compound; space group; system; theory; remark; result
trigonal Al3Ni2; P-3m1, No. 164; vacancy-mediated Cd diffusion, occupying the Al lattice site, associated with a missing Al atom; optB86b-vdW on r2SCAN geometries; "not checked against measurements; an upper bound; activation energies built on it missed their lab check"; "migration energy in the (001) plane 0.99 eV; upper bound on the migration barrier for three-dimensional diffusion 1.47 eV; maximum saddle-point energy of the dopant-moving jumps, with the lowest dopant–vacancy pair as zero 0.57 eV"
a-InGaZnO4 obtained at a quenching rate of 3 K ps⁻¹; -; hydroxyl's O at an O vacancy holding two H (charge +2); LAK ΔSCF on r2SCAN geometries; "a learned potential made the glass; some sites include a lasting rearrangement of the glass"; 1σ scatter in ΔE_B(O 1s) over 8 sites 0.47 eV
alpha-quartz silica; -; Sn substitutional on Si paired with interstitial Cu, charge +2, spin 1/2, about C1 symmetry, nucleus: O with 1 Si at 1.67 Å, 1 Cu at 1.87 Å and 1 Sn at 2.00 Å, 1.87 Å from the atom with the most spin; DD-PBE0 on HSE06 geometries; -; "¹⁷O Fermi contact term -32.9 MHz; anisotropic ¹⁷O hyperfine coupling constant b (A∥ = a + 2b) -8.65 MHz; ¹⁷O quadrupolar coupling constant C_Q 5.34 MHz; spin density integrated over the atom's Voronoi cell 0.042 electrons"
In2O3 (amorphous); -; "O atom (bonded to 3 In; to 4 In without the defect; 2.86 Å from the defect) at an O vacancy holding two H (charge 0; as two H on metals; the missing O was bonded to 4 In; nearest metals In at 2.1 Å, In at 2.2 Å, In at 2.4 Å, In at 2.9 Å and In at 3.9 Å)"; HSE06 on r2SCAN geometries; "such values missed their lab check; a learned potential made the glass"; nuclear quadrupole coupling constant C_Q of ¹⁷O -2.46 MHz
Co monomer on Cu(111) with a quarter of the first-layer atoms replaced by Ag; -; -; r2SCAN+rVV10; the added element's arrangement is assumed; "d_min(adatom–Cu) at the saddle point of the lowest-energy hopping path 2.22 Å; h_TS of the easiest hop (zero at the clean surface's outermost atom) 1.55 Å; Bader charge at the saddle point for the most favorable hop 0.24 e; magnitude of the adatom's Hirshfeld magnetic moment (spin only) at the easiest hop's transition state 2.11 Bohr magnetons"
indium gallium oxide (amorphous, 1 In per 5 Ga); -; "Ga atom (bonded to 4 O; 3.07 Å from the defect) at an O vacancy (charge 0; the missing O was bonded to 4 Ga; nearest metals Ga at 1.9 Å, Ga at 1.9 Å, Ga at 2.4 Å, Ga at 2.8 Å and Ga at 3.1 Å)"; HSE06 on r2SCAN geometries; "such values missed their lab check; a learned potential made the glass; includes a lasting rearrangement of the glass; the sign means little, as η is near 1"; NQCC C_Q for Ga-71 -20.3 MHz
single interstitial Be atom in a-TiB2; -; relaxed from the largest voids, site-averaged; DFT-r2SCAN; "not checked against measurements; a learned potential made the glass; the glass settled further at some sites"; solution energy with respect to elemental bulk Be -0.01 eV
amorphous 1:4:1 indium-gallium-zinc oxide; -; "O atom (bonded to 1 In and 2 Ga; 3.68 Å from the defect) at interstitial H (charge -1; as H on metal; nearest metals Ga at 1.6 Å, Zn at 1.8 Å, Ga at 2.8 Å, Ga at 2.9 Å and Ga at 3.0 Å)"; DFT-r2SCAN; "not checked against measurements; a learned potential made the glass; usually not the lowest form at this charge; without the cell's charged background, about 0.2 eV higher per unit of positive charge; with the core hole its sign may differ"; "initial-state O 1s core-level shift (CLS) from the mean O binding energy in the defect-free film -0.42 eV; ΔE_B(O 1s, initial state) with respect to the same site in the defect-free cell -0.06 eV"
first transition state in the aqueous oxidation of the Si-Si bond of Si(SiH3)3-SiH3 (a cluster model of silicon) by peracetic acid with HF; -; "3 further explicit waters, etchant at 1 mol/L, its parts already together, multistep oxidation; at this point: Si-O forms and H transfer"; ωB97M-V/SMD//B3LYP-D4; -; "WBI of the Si–Si bond to the leaving group 0.76; intrinsic atomic orbital partial charge on the central silicon atom -0.27 e; intrinsic atomic orbital (IAO) charge of the departing silicon 0.67 e"
reaction Ru(PhEt)(chd)* + O* → Ru(PhEt)* + cyclo[CH(O)CH2CH2CHCHCH]* on Ru(10-15); -; PhEt: ethylbenzene, chd: 1,3-cyclohexadiene; harmonic transition-state theory on optB88-vdW//rev-vdW-DF2; "the same calculation in rev-vdW-DF2 missed its lab check on barriers; a bond is so stretched that an adsorbate may be little more than its pieces; an adsorbate's ring lies on the surface, and has nearly left its metal; the saddle is only one stage's, and another may be higher; the barrier may be too low, as DFT didn't follow the whole path; the barrier may be far too high, as the path may not begin at the reactant's lowest pose; the path may not begin at the reactant's pose; DFT didn't follow the whole path; the saddle is mainly another motion than the bond's breaking"; "log10(k_f/s⁻¹) at 200 °C, per site at unit coverages -17.2; log10(k_f/s⁻¹) at 300 °C, per site at unit coverages -12.0; log10(k_f/s⁻¹) at 400 °C, per site at unit coverages -8.4"
aqueous conversion of [Zr(C3H3O4)(OH)(H2O)4]²⁺ (pentagonal bipyramidal, singlet, ligand bound by 2 carboxyl O, protonated at carboxyl O) to [Zr(C3H3O4)(OH)(H2O)5]²⁺ (capped octahedral, singlet, ligand bound by 1 carboxyl O, protonated at carboxyl O); -; "balanced by liquid water; ligand, in any protonation state: malonate"; LC-ωPBE-D3(BJ)/SMD//B3LYP-D4 with no outer waters; not checked against measurements; Gibbs energy change under standard-state conditions at 25 °C 15.2 kJ mol⁻¹
Ga2O3 (amorphous); -; "O atom (of a hydroxyl; neighbours Ga at 1.87 Å (which has 4 O), Ga at 1.98 Å (5 O); H at 0.967 Å; 0.97 Å from the defect) at interstitial H (charge +1; as a hydroxyl; nearest metals Ga at 2.4 Å, Ga at 2.4 Å, Ga at 2.8 Å, Ga at 3.0 Å and Ga at 3.3 Å), spectrum broadened by 1 eV, photon energies calibrated using the experimental ZnO peak"; LAK with a full core hole on r2SCAN geometries; "such values missed their lab check; a learned potential made the glass"; "photon energy at which the O K-edge absorption cross section first reaches 0.25 Mb 534.14 eV; center of gravity of the O K-edge absorption from 528 to 548 eV 539.79 eV; photon energy of the 1st of 3 absorption maxima at the oxygen K edge 535.5 eV; O K-edge absorption peak energy (2nd of 3 peaks) 537.8 eV; O K-edge XANES peak position (peak 3 of 3) 541.0 eV"